| compound | case | functional | remark | energy of molecular adsorption, with negative values meaning bound [eV] |
|---|---|---|---|---|
| amorphous HfO₂ with 6.7 OH/nm² | SiCl4 adsorbed, 1.19 nm² supercell | HSE06-D3(BJ)//r2SCAN+rVV10 | not checked against measurements; one patch of a glass that a learned potential made | -1.65 |
| dehydrated amorphous SiO₂ with 1.4 free OH groups per nm² and strained, exposed Si atoms | tricarbonyl(trimethylenemethane)ruthenium adsorbed on a full inhibitor layer of (dimethylamino)trimethylsilane (bound by SiMe3(NMe2) → SiC3H9* + C2H6N*; 0.7 per nm²), 1.45 nm² supercell | rev-vdW-DF2//r2SCAN+rVV10 | not checked against measurements; one patch of a glass that a learned potential made; the slab has a lower form | -0.59 |
| TiN(111), with a full layer of O in the places of the next N, and H on one O in three, carrying the product of O-H* + Mo(MeCp)(CO)2(NO) → O-Mo(CO)2(NO)* + MeCpH | H2 adsorbed, 0.93 nm² supercell | optB88-vdW//r2SCAN+rVV10 | not checked against measurements | -0.13 |
| 0.25 ML O(hcp)/Ru(0001) in the (2×2) phase | bis(ethylcyclopentadienyl)ruthenium adsorbed on a full inhibitor layer of aniline (bound by aniline → C6H6N* + ½ H2; 4.0 per nm²), 1.76 nm² supercell | rev-vdW-DF2//r2SCAN+rVV10 | not checked against measurements | -0.60 |
| bare tungsten(110) | MoF6 adsorbed on a full inhibitor layer of ethanol (bound by EtOH → C2H5O* + ½ H2; 6.7 per nm²), 1.48 nm² supercell | rev-vdW-DF2//r2SCAN+rVV10 | not checked against measurements; it binds more strongly between the inhibitors; the adsorbed precursor is ionized, so this holds only at about one per cell | -1.59 |